Simulation summary

At the r2SCAN level, Ba2Sr6Mg [Immm] shows a mean distance from Sr to its 14 nearest neighbours of 4.385 Å.